First-principles data

Sr2TeSe (R-3m), neutral Se vacancy, Se-rich | r2SCAN+rVV10 | E_f: 5.24 eV
ScSe₂(101̄2) surface (P3̄m1, trigonal) | r2SCAN+D4 | surface energy γ: 0.19 J/m^2
Hf₆SnO₁₃ (P1̄, triclinic) | r2SCAN | weighted surface energy γ̄ (Wulff shape): 0.53 J/m^2 | area fraction of the dominant facet family in the Wulff shape: 71 % | flatness of the equilibrium crystal habit: 4.91 | degree of elongation of the equilibrium particle shape: 1.12 | sphericity Ψ of the equilibrium particle shape: 0.60 | formation energy ΔEf for a 5 nm crystallite: -3.428 eV atom⁻¹
Y₆In₃O₂ (I4/mmm, tetragonal) | r2SCAN | surface energy γ of the lowest-energy face in its most stable termination: 0.70 J/m^2 | electron work function for the energetically most favorable surface orientation and termination: 3.16 eV